Computed values

formula  symmetry  functional  E_form [eV/atom]
cubic CuZn3Te4  P-43m  r2SCAN+rVV10  -0.4
ThSb  Fm-3m  r2SCAN+rVV10  -1.1
monoclinic BiCrO4F  P2_1/c  r2SCAN+U  -1.8
CuNiF6  R-3  r²SCAN  -1.8
RhSbTe  P213  r²SCAN  -0.6
Pb2CoWO6  C2/m  r2SCAN+U  -1.7
tetragonal Fe2NiB  I-4  r²SCAN  -0.2
rhombohedral Sm2Ga2Te  R-3m  rev-vdW-DF2  -1.1
Sr2Ni3  Cmce  r²SCAN  0.0
Y4NiS3  R-3m  LDA  -1.7
triclinic Mg4TiN4  P-1  r²SCAN  -1.2
cubic CaSc3AsSe3  Pm-3m  GGA-PBEsol  -1.7
orthorhombic Sr5Bi2Sb2  Cmce  r2SCAN+rVV10  -1.2
orthorhombic Dy3Co2Ga9  Immm  r²SCAN  -0.6
cubic Hf3Ni3Sb4  I-43d  r2SCAN+rVV10  -0.6
YBiO4  P2/c  r²SCAN  -2.2